* Cu2ZnGeTe4 in I-42m: r2SCAN meta-GGA cell volume per atom 27 A^3/atom
* Hf$_{2}$CO in P4/nmm, at the lattice parameters of Hf$_{2}$CN: LAK density of states N(E) averaged over approximately E$_{F}$ ± 0.2 eV 0.348 states/eV per atom
* Nb$_{2}$VZn in P4/mmm: r2SCAN meta-GGA heat of formation 0.0 eV per atom
* WO$_{3}$ in P2$_{1}$/c: r2SCAN meta-GGA frequency of the lowest Γ-point optical mode (negative values denote imaginary frequencies) 57.22 1/cm